Computed values

Formula, Space group, Theory, Elastic Debye temperature [K]
LaTlS2, R-3m, optB88-vdW, 215.5
ZrB, Pnma, r2SCAN, 663.3
Ag4Sb, C2/m, PBEsol, 200.3
LuNbO4, I41/amd, r2SCAN, 355.2
CaInAlF6, P312, PBEsol, 233.5
Sr2ZrPbO6, C2/m, r2SCAN, 441.7
LaHfSbO6, P312, PBEsol, 388.8
Ti5Ir, C2/m, r2SCAN, 392.4